formula & space group & case & method & nearest-neighbour Br–Al distance, charge state +2 [Å] & Δr(Br) from the lattice site, q = +2 [Å] & nearest-neighbour Br–Al distance, charge state +1 [Å] & Δr(Br) from the lattice site, q = +1 [Å] & nearest-neighbour Br–Al distance, charge state 0 [Å] & Δr(Br) from the lattice site, q = 0 [Å] \\
\hline
ordered Ga$_{0.75}$Al$_{0.25}$P & P-43m, no. 215 & Br substituting for P, ordered alloy & HSE06 & 2.57 & 0.03 & 2.53 & 0.04 & 2.46 & 0.04 \\